bismuth tantalate (space group Pnna); r2SCAN; static permittivity 57.5 [expt.: BiTaO4 (phase not stated): static permittivity 43.5 (ceramic, at microwave frequency)]
Li2CuAlSb2 (space group P-4m2); HSE06; energy above competing phases 32 meV/atom
BeCN2 (space group I-4m2), gap: HSE06, wavelength: 589, thickness: 500; r2SCAN with independent particles and HSE06's gap, where absorption reaches 1 per μm (remark: by direct transitions alone, 0.98 eV above the indirect gap); photon energy at which absorption reaches 1 per μm 5.89 eV
ThZn2 (space group P6_3/mmc); r2SCAN; net moment 0.00 μB per atom
Al3CuNi (space group P3m1); PBEsol; logarithmic mean energy of the phonons that couple 25.7 meV; product of λ and the phonons' mean square energy 130 meV²
H2TiV (space group P2/m); r2SCAN; density 4.81 g/cm³; energy above competing phases 100 meV/atom; cohesive energy 3.82 eV/atom; states at Fermi level 0.55 per eV per atom
Br9Cs3In2 (space group P6_3/mmc), window: 120 400; r2SCAN+rVV10; strongest Raman line between 120 and 400 cm⁻¹ 159 cm⁻¹; scattering efficiency of the strongest Raman line between 120 and 400 cm⁻¹ 337.7 10⁻⁹ per cm and steradian; scattering efficiency of all the Raman lines between 120 and 400 cm⁻¹, longitudinal ones aside 559.2 10⁻⁹ per cm and steradian; share of the strongest Raman line between 120 and 400 cm⁻¹ in the spectrum's area 32 %; highest vibration at Γ, without the longitudinal shift 215 cm⁻¹
Mg3Pt3Sb2Sn (space group Imm2); r2SCAN; net moment 0.00 μB per atom
CuLa2Zn (space group Fm-3m); PBEsol; energy of formation -0.15 eV per atom
Bi3CaLa3Te (space group Pm-3m); r2SCAN; net moment 0.00 μB per atom
Mg3ZnO4 (space group Pm-3m), carriers: electrons; full matrix elements in PBEsol, on HSE06's bands; electron mobility from full matrix elements 290 cm²/(V s)
AlHf3N2 (space group P6_3/mmc); r2SCAN; density 11.48 g/cm³; energy above competing phases 31 meV/atom; cohesive energy 6.79 eV/atom; states at Fermi level 0.28 per eV per atom
Ti2TaGe2 (space group Cmmm); r2SCAN; density 8.71 g/cm³; energy above competing phases 38 meV/atom; cohesive energy 5.61 eV/atom; states at Fermi level 0.43 per eV per atom
Na6OSBr2 (space group Fm-3m); r2SCAN; volume 23.0 Å³ per atom
chromium(II) sulfide (space group P4_2/mmc); r2SCAN; hole mass in the heaviest direction 8.26 mₑ; holes' distance to the next band at their edge 0.15 eV; electrons' least distance to the next band, among the states near their edge 0.00 eV; holes' least distance to the next band, among the states near their edge 0.00 eV
YBiV2O8 (space group I-4); r2SCAN; electronic permittivity 5.54; lowest optical vibration at Γ 79 cm⁻¹; highest vibration at Γ, with the longitudinal shift 903 cm⁻¹; mean frequency of the polar vibrations 100 cm⁻¹
MgZrN2 (space group P-6m2); HSE06; calculated least direct gap 2.03 eV
NiSi2Y (space group Cmcm); PBEsol; volume 15.8 Å³ per atom
CuPbY (space group P6_3mc); PBEsol; phonon-limited resistivity at 300 K along the best direction 18.75 μΩ cm; ratio of the highest to the lowest resistivity by direction 2.86; phonon-limited resistivity at 77 K by Ziman's formula 4.43 μΩ cm; rise of the phonon-limited resistivity with temperature at 300 K 0.35 % per K; Drude lifetime of the electrons at 300 K 43.9 fs; plasma energy in PBEsol 2.16 eV
RbPt2 (space group Fd-3m); r2SCAN; share of sunlight that a flat surface absorbs 41 %; plasmonic quality −ε1/ε2 at 633 nm 0.00; reflectance at 633 nm 58 %; transmittance of daylight through a film 10 nm thick 20 %; contrast of the reflectance between polarisations at 633 nm 0 points; mean ε2 of the transitions between bands from 800 to 2500 nm 20.4
Cl2I4IrRh (space group C2); r2SCAN+rVV10; static permittivity 7.0
CuScSi (space group P4/nmm); r2SCAN; energy of formation -0.66 eV per atom
SeTa3Te3 (space group P6_3/m), no spin; r2SCAN+rVV10; volume 24.0 Å³ per atom
Cd3AsI3 (space group Pm); perturbation theory for the dielectric response (r2SCAN); electronic permittivity behind the polarons 5.41